First-principles data

HSE06 predicts that vacant O site near the boundary between non-crystalline Al2O3 and non-crystalline In3GaZn2O8 (0.4 Å deep in the a-Al2O3 layer measured from interface 2, bonded to 2 Al and 2 Zn) (remark: one site in one model; one charge is only metastable; a lower structure may be missing; this method missed its lab check) has a defect level (+2/+1) above E_V of a-In3GaZn2O8 of 4.45 eV, a (+2/+1) charge transition level below the CBM of amorphous In3GaZn2O8 of -2.18 eV, a defect level (+2/+1) above E_V of a-Al2O3 of 4.94 eV, a (+2/+1) charge transition level below the CBM of amorphous Al2O3 of 0.50 eV, a defect level (+2/0) above E_V of a-In3GaZn2O8 of 3.33 eV and a (+2/0) charge transition level below the CBM of amorphous In3GaZn2O8 of -1.07 eV.

HSE06 gives an extra H atom at an interstitial site in an amorphous SiO2 stack between TiN(001) electrodes, O-enriched by 1.7 per nm² (interface 1, 8.0 Å from the electrode's outermost plane, within the amorphous SiO2, 8.6×10¹³ per cm²) (remark: one site in one model) a charge state of the defect when the electrode sets the Fermi level of -1 e, a defect-induced gain in Bader electrons of the electrode of -0.50, a shortest bond length of the H atom, to Si of 1.47 Å and an atoms-in-molecules (AIM) net charge on the hydrogen atom of -0.69 e.